Computed values

Formula; Case; Theory; Bond length O-V [Å]
gaseous trichlorooxovanadium (VOCl3); O atom (bonded to V), isolated molecule; r2SCAN+rVV10; 1.56